DFT results

| compound | symmetry | method | density of states within about 0.2 eV of the Fermi level [states/eV per atom] | mean Fermi velocity [10⁵ m/s] |
|---|---|---|---|---|
| CaLaCd | I4mm | rMS-RPBEl | 1.063 | 2.619 |